- amorphous indium gallium zinc oxide with an atomic ratio of In:Ga:Zn = 5:1:6, O atom (bonded to 2 In and 1 Zn at 1.86 to 2.08 Å), pristine, quenched model 1: HSE06 on r2SCAN geometries (remark: such values missed their lab check; a learned potential made the glass) NQCC C_Q for ¹⁷O 3.44 MHz